DFT results

Iodine on the selenium site in Al2GeSe [#122] (1 out of 10) was studied in PBEsol, where its energy of substitution equals 1.8 eV.
Within PBEsol, aluminum on the cadmium site in cadmium diphosphide [#33] (1 out of 8) is found to have an energy of substitution of 0.3 eV.